Formula & System & Method & Remark & Molecular adsorption energy (negative if bound) [eV] \\
\hline
bare (0001) face of ruthenium & bis(cyclopentadienyl)ruthenium adsorbed on a full inhibitor layer of bis(dimethylamino)dimethylsilane (bound by SiMe2(NMe2)2 → SiC6H17N2* + ½ H2; 1.9 per nm²), surface cell area 1.57 nm² & r2SCAN+rVV10 & not checked against measurements & -0.78 \\